Simulation summary

With RPBE on rescaled r²SCAN geometries, we obtain for F migration by the interstitial mechanism in NbN in P-6m2 (remark: not checked against measurements) a 3D migration energy barrier E_m without zero-point correction of 3.89 eV and an energy barrier to diffusion in 3D with zero-point vibrational energy from r2SCAN of 3.84 eV. With RPBE//r²SCAN+rVV10, we obtain for the reaction N-WF3(NH2)2* + NH3 → N-WF2(NH2)3* + HF (co-reactant's ligand exchange; following N-H* + WF6 → N-WF5* + HF and then N-WF5* + NH3 → N-WF4(NH2)* + HF and then N-WF4(NH2)* + NH3 → N-WF3(NH2)2* + HF; the grafted W is bonded to one N of the surface; one surface proton has also moved) on β-Si3N4(0001) with 6.0 NH2 and 6.0 NH per nm² (1.50 nm² cell) (remark: r2SCAN+rVV10 missed its lab check on barriers; a higher saddle may lie on the way) an E_TS relative to the separated reactants of 0.72 eV and a ΔE‡_rev (from an intermediate) of 0.71 eV. Calculations on VCl4 + Al(C2H5)3 → V(C2H5)Cl3 + Al(C2H5)2Cl (gas-phase ligand exchange) with transition-state theory with Eckart tunneling on PBE0-D3(BJ)//ωB97X-D3(BJ) (remark: not checked against measurements; part of the path wasn't followed, so the barrier may be higher; overstated, as the saddle lies below the reactants) yield a log10 k at 100 °C (high-pressure limit, k in cm³ molecule⁻¹ s⁻¹) of -12.4, a log10 k at 200 °C (high-pressure limit, k in cm³ molecule⁻¹ s⁻¹) of -13.0, a log10 k at 300 °C (high-pressure limit, k in cm³ molecule⁻¹ s⁻¹) of -13.4 and a log10 k at 400 °C (high-pressure limit, k in cm³ molecule⁻¹ s⁻¹) of -13.6. With HSE06 hybrid DFT, we obtain for a complex of a N atom occupying an O lattice site and a Si atom occupying an Y lattice site in cubic Y2O3 in Ia-3 (charge -1, spin 1/2, on the Y site with 6 O at a mean 2.28 Å, about C1 symmetry, nucleus: O with 4 Y at 2.23 to 2.30 Å, 4.26 Å from the atom with the most spin) (remark: this charge is never the stable one) a smallest-magnitude principal value of the ¹⁷O hyperfine tensor of -13.8 MHz, an oxygen-17 hyperfine interaction tensor eigenvalue with the middle absolute value of -14.6 MHz, a largest-magnitude principal value of the ¹⁷O hyperfine tensor of -25.0 MHz and a core spin-polarisation contribution to A_iso(¹⁷O) of 2.12 MHz. Calculations on a Ga atom (bonded to 5 O; 3.03 Å from the defect) at interstitial H (charge -1; as a hydroxyl; nearest metals Zn at 2.6 Å, Zn at 2.7 Å, In at 2.7 Å, Ga at 3.0 Å and Zn at 3.2 Å) in amorphous mixed oxide of indium, gallium and zinc in the atomic proportions 2:1:2 with HSE06 on r²SCAN geometries (remark: such values missed their lab check; a learned potential made the glass; it may ionize in a larger cell; metals trap two of the electrons, and in HSE06 such forms are almost never as stable as charge +1; includes a lasting rearrangement of the glass) yield a ⁷¹Ga NMR quadrupolar coupling parameter C_Q of -12.8 MHz. With r²SCAN molecular dynamics, we obtain for the recoil ejection of Cl from the surface of HCl-modified H-Si(110) (originally one H on each top Si, 2.4 HCl/nm² added) (single trajectory, Cl bonded to 1 surface Si atom and 1.01 Å lower than the highest atom, given 9.322 eV of kinetic energy along the outward normal, 1.25 nm² supercell, T = 0 K) an outward normal displacement of Cl at t = 61.87 fs of 3.57 Å, an outward normal displacement of Cl at t = 74.31 fs of 4.04 Å, an outward normal displacement of Cl at t = 89.17 fs of 4.53 Å, an outward normal displacement of Cl at t = 106.77 fs of 5.03 Å and an outward normal displacement of Cl at t = 126.57 fs of 5.55 Å. Calculations on an In atom (bonded to 5 O; to 6 O without the defect; 2.41 Å from the defect) at an O vacancy holding one H (charge -1; as H on metal; the missing O was bonded to 1 In, 2 Ga and 1 Zn; nearest metals Ga at 1.5 Å, Zn at 1.7 Å, In at 2.4 Å, Ga at 2.5 Å and Ga at 2.9 Å) in amorphous InGaZnO4 with r2SCAN meta-GGA (remark: such values missed their lab check, which had only other elements; a learned potential made the glass; it may ionize in a larger cell; metals trap two of the electrons, and in HSE06 such forms are almost never as stable as charge +1) yield a ¹¹⁵In NMR quadrupolar coupling parameter C_Q of 266 MHz and an electric field gradient asymmetry parameter of 0.05. Calculations on the band of the O-H stretch of weakly hydrogen-bonded OH bonded to Si and Sn (one mode per cell) at the reacting site after the step Sn-O-H* + HfCl4 → Sn-O-HfCl3* + HCl (earlier: SnCl4 binds at O-H and loses Cl as HCl, then H2O replaces the grafted group's Cl with OH, releasing HCl (three times)) on SiO2(101) (α-cristobalite, 4.9 single silanols/nm²) (cell area 1.6 nm²) with DFT (PBEsol) (remark: not checked against measurements; the product may have lower forms) yield an IR band intensity per simulation cell (electric field along the surface normal) of 13 km/mol. With r²SCAN + Landauer transport, we obtain for a symmetric Σ9 (221)[1-10] tilt boundary with Ta-for-Al substitution in NiAl (CsCl prototype) (solute coverage 4.06 atoms/nm²) (remark: this method missed its lab check on pure metals' clean boundaries; a lower structure may exist; may not be converged) a change in specific resistance relative to the clean grain boundary of 0.33 fΩ m², a Sharvin-corrected specific resistance of 1.45 fΩ m², an average probability of electron reflection of 60.5 % and a G/A (Landauer) of 0.4183 ×10¹⁵ S/m². Calculations on an unsupported 2-cation-layer Hf0.5Zr0.5O2 (101) slab cleaved from the tetragonal P42/nmc phase (indices defined for lattice constants 3.6, 3.6, 5.2 Å, hafnium and zirconium occupying alternate planes, double-sided adsorption with 4 H2O per side in a 45 Å² cell) with r²SCAN+rVV10 (remark: not checked against measurements; it may have no barrier to the lower form; only metastable) yield a relative energy ΔE taking the bulk m-phase (P21/c) and isolated H2O at 0 K as zero of -134.6 meV per cation and a relative energy (vs. this slab's lowest-energy structure found) of 24 meV per cation. With rev-vdW-DF2, we obtain for MoO2(acac)2 adsorbed on Mo(110) precovered with 9.1 NH per nm² (1.75 nm² cell, acac: acetylacetonate) (remark: this method missed its lab check on clean surfaces; the layer rearranges into a higher form than its reference, and a lower one may exist; the layer has a lower arrangement that the search missed) a binding energy to the surface (negative if bound) of -4.83 eV. Calculations on a complex of a Lu atom occupying a Hf lattice site and a W atom occupying a Hf lattice site in monoclinic HfO2 in P2_1/c (charge 0, spin 1/2, about C1 symmetry, nucleus: O with 1 W at 1.93 Å and 2 Hf at 2.15 to 2.17 Å, 1.93 Å from the atom with the most spin) with PBEsol on HSE06 geometries (remark: the sign means little, as η is near 1) yield an e²qQ/h for ¹⁷O of -2.23 MHz. With r2SCAN meta-GGA, we obtain for polar orthorhombic (Pca21) ZrO2 with Y on 6.25% of the cation sites and Nb on 6.25% of the cation sites (film orientation (001), biaxial strain +2%, one Zr28Y2Nb2O64 SQS, switching path: uniform, via Pbcm, oxygen through the cation planes) (remark: the same calculation in r2SCAN+rVV10 missed its lab check; real films switch at far lower fields) a theoretical intrinsic coercivity from the steepest slope of the polarization-reversal path, forward of 14.6 MV/cm and an intrinsic coercive field from max. dE/dP along the path, backward switching of 14.5 MV/cm. Calculations on a C atom occupying an O lattice site in periclase (MgO) (spin-polarized, total moment 1 μB at charge state -1 and 0 μB at charge state -2) with r2SCAN meta-GGA (remark: the carrier changes its orbital on the way; such barriers missed their lab check, and real ones can be far lower) yield a classical barrier for electron capture at charge state -1 (configuration-coordinate diagram) of 0.03 eV, a non-radiative electron-capture barrier by Marcus theory, starting from charge state -1 of 0.03 eV and a Marcus barrier for valence-band hole capture by the -2 charge state of 2.17 eV. Calculations on N on O's site next to interstitial H in bixbyite In2O3 in Ia-3 (net spin 0 μB at charge +2 and 1 μB at charge +1, in a metastable form at charge +2) with HISS (remark: one charge is never the lowest (negative U); a lower electronic state was found; from an extrapolated curve; such values missed their lab check) yield an E_rel (q = +1, from the q = +2 geometry) of 4.28 eV. With TASK, we obtain for near-interface Si_Al in an a-Al2O3/a-SiO2 stack (distance to interface 2 = 0.1 Å, in a-Al2O3, O coordination number 4) (remark: one site in one model; includes a wider rearrangement of the stack; not converged with the cell's size; the same calculation in HSE06 missed its lab check) a +1/-1 CTL referenced to the VBM of amorphous Al2O3 of 4.01 eV. Calculations on a complex of a Li atom occupying a Ga lattice site and a P atom occupying a N lattice site in wurtzite GaN (lowest-energy configuration for each charge state) with r2SCAN meta-GGA (remark: not checked against measurements) yield an E(-/2-) - E_VBM of 1.52 eV, a pressure coefficient of the (-1/-2) charge transition level with respect to the valence band edge of 12 meV/GPa and a pressure coefficient of the depth of the (-1/-2) charge transition level below the conduction band edge of 24 meV/GPa. With rev-vdW-DF2 on r²SCAN+rVV10 geometries, we obtain for one triplet O2 molecule in glassy ZrO2 (lowest-energy solute site in one amorphous cell, centred 2.26 Å from the nearest atom of the solute-free host, minimum solute–host separation r(O–O) = 2.31 Å) (remark: not checked against measurements; a learned potential made the glass; the search can miss sites where the gas takes an electron or reacts) an energy of solution from the gas phase (negative if energetically favourable) of 0.70 eV. With r2SCAN meta-GGA, we obtain for a complex of a N atom occupying a C lattice site and an O atom occupying a C lattice site in 4H-SiC in P6_3mc (hk configuration on the C sublattice, M = 0 μB (q = +1) and 1 μB (q = 0), metastable geometry in the +1 charge state) (remark: one charge is never the lowest (negative U)) a mass-weighted structural difference ΔQ = (Σ m_i ΔR_i²)^½ between charge states +1 and 0 of 2.84 amu^½ Å and a ΔR_max between charge states +1 and 0 of 0.56 Å. Calculations on the aqueous cleavage of the Si-Si bond of SiH(SiH3)2-SiH3 (a cluster model of silicon) by HF (no further explicit waters, etchant at 1 mol/L, direct path with no adduct) with ωB97M-V/C-PCM//B3LYP-D4 (remark: this method missed its lab check; the change with temperature is unreliable) yield a log10 of the per-bond transition state theory rate in s⁻¹ at 80 °C in 1 M etchant of -16.3. Calculations on the gas-phase dissociation WCl5(OtBu)⁺ → WCl4(OtBu)⁺ + Cl with ωB97M-V//ωB97X-D3(BJ) (remark: not checked against measurements; the ion is at best metastable) yield a D(0 K) of 0.59 eV. Calculations on a single Sn adatom at an A step (with a square microfacet) of Rh(111) with transition-state theory on RPBE with PBEsol's prefactor (remark: the same calculation in r2SCAN+rVV10 missed its lab check on barriers; only a scale, as the barrier is under 3 kT) yield an adatom jump rate per path on the terrace at 250 °C of 1.2e+11 s⁻¹ and an adatom jump rate per path on the terrace at 400 °C of 2.2e+11 s⁻¹. Calculations on interstitial Ca in amorphous Zn2SiO4 (charge state +2, averaged over the lowest-energy site in each cell) with r2SCAN meta-GGA (remark: this method missed its lab check; a learned potential made the glass) yield a nearest-neighbor distance of Ca of 2.29 Å. With HSE06 ΔSCF on r²SCAN geometries, we obtain for an O atom (of a hydroxyl; neighbours Zn at 1.91 Å (which has 4 O), Zn at 1.99 Å (4 O), Ga at 2.35 Å (5 O); H at 0.993 Å; 0.99 Å from the defect) at interstitial H (charge +1; as a hydroxyl; nearest metals Zn at 2.2 Å, Zn at 2.5 Å, Ga at 2.7 Å, Zn at 2.7 Å and Ga at 2.8 Å) in amorphous Ga-Zn oxide (Ga:Zn = 1:1) (remark: a learned potential made the glass; includes a lasting rearrangement of the glass; without the cell's charged background, about 0.2 eV higher per unit of positive charge) an O 1s core-level shift (CLS) from the mean O binding energy in the pristine film of 1.05 eV. With r²SCAN-D4//ωB97X-D3(BJ), we obtain for the gas-phase ligand exchange Ir(acac)3 + AlH3 → IrH(acac)2 + AlH2(acac) (acac: acetylacetonate) (remark: not checked against measurements; part of the path wasn't followed, so the barrier may be higher; a far lower saddle may exist) an enthalpy of activation at 298 K (singlet pathway, from separated reactants) of -53.3 kJ/mol. Calculations on Ge on Te's site in ZnTe in F-43m (charge -2, no free-carrier scattering, 1e20 defects/cm³) with PBEsol (partly with r²SCAN force constants) + T-matrix and Boltzmann transport (remark: the same calculation in r2SCAN missed its lab check on dopants that give free carriers; the defect's scattering is probably a little low; the change in the bonds probably reaches beyond the atoms calculated) yield a lattice contribution to the thermal conductivity at 200 K of 24.9 W m⁻¹ K⁻¹, a lattice contribution to the thermal conductivity at 400 K of 12.3 W m⁻¹ K⁻¹ and a lattice contribution to the thermal conductivity at 600 K of 7.60 W m⁻¹ K⁻¹. With LC-ωPBE-D3(BJ)/SMD//B3LYP-D4, we obtain for aqueous Hf–N bond cleavage by H2O in HfF3-NHHf(OH)3 (oxidized Hf nitride surface cluster) (extra explicit H2O: 3, medium: pure water, reaction: hydrolysis) (remark: this method missed its lab check; the metal has fewer neighbors than in many solids, so may react far more easily than its film; the metal may hold too few waters; ωB97M-V's barriers on metals are below measured ones; forms with a further bridge, which can be much lower, were left out) an activation free energy at 25 °C (largest rise from the reactants or any earlier minimum) of 65.3 kJ/mol and a base-10 logarithm of the per-bond Eyring rate (s⁻¹) in neat water at 25 °C of 1.4. Calculations on an O atom (neighbours Zn at 2.00 Å (which has 3 O), Zn at 2.02 Å (4 O), In at 2.11 Å (4 O), In at 2.31 Å (6 O); 2.66 Å from the defect) at an O vacancy (charge 0; the missing O was bonded to 2 In and 2 Zn; nearest metals In at 1.8 Å, Zn at 1.8 Å, Zn at 2.5 Å, In at 2.7 Å and Zn at 3.1 Å) in amorphous In-Zn oxide (In:Zn = 1:2) with r²SCAN with a full core hole (remark: such values missed their lab check; a learned potential made the glass) yield an E_onset(with defect) − E_onset(without defect) for the same atom's O K-edge absorption of -0.42 eV and an O K-edge XAS centroid shift vs. the same atom in the defect-free structure of -0.20 eV. Calculations on a single Rh interstitial in amorphous SiO2 containing one OH group for every six Si atoms (charge state -1, averaged over the lowest-energy site in each cell) with r2SCAN meta-GGA (remark: the glass is a bond-switching model) yield a Bader charge on the Rh atom of -0.19 e and a net magnetic moment (spin) of 0.0 Bohr magnetons. With G0W0@ωB97X-D3(BJ)//ωB97X-D3(BJ), we obtain for gaseous Fe(C2Me2)(CO)3 (name: (2-butyne)tricarbonyliron) (remark: not checked against measurements) an E_B of occupied level 19 (numbered from the HOMO, degenerate levels grouped) of 25.0 eV and an E_B of occupied level 20 (numbered from the HOMO, degenerate levels grouped) of 34.5 eV. With r2SCAN meta-GGA, we obtain for a complex of a B-on-N antisite defect and a Mg atom occupying a B lattice site in h-BN in P6_3/mmc (at the measured lattice, charge +3, atom: B with 3 N at 1.47 to 1.55 Å, part of the defect) a ground-state Bader charge of B of 2.19 e and a defect-induced change in the Bader charge on boron of -0.03 e. With r²SCAN+rVV10, we obtain for a Pca2_1 Hf0.5Zr0.5O2(001) ferroelectric capacitor with RuAl(110) top and bottom electrodes in short circuit (8 cation planes thick, ordered alloy, CsCl-type RuAl strained to fit the film, abrupt single-domain model, polarization counted from cubic fluorite, with 1/2 O removed and 1/2 F added for each outermost cation at its top interface, polarized toward the top interface, at the interface that the polarization points toward) (remark: not checked against measurements; the film reconstructed here) an areal density of Zr(film)–Ru(electrode) contacts of 8.8 per nm², a smallest interatomic separation between film-side Zr and electrode-side Ru of 2.59 Å, an average Zr(film)–Ru(electrode) bond length of 3.18 Å, an areal density of Hf(film)–Ru(electrode) contacts of 7.6 per nm², a smallest interatomic separation between film-side Hf and electrode-side Ru of 2.70 Å and an average Hf(film)–Ru(electrode) bond length of 3.04 Å.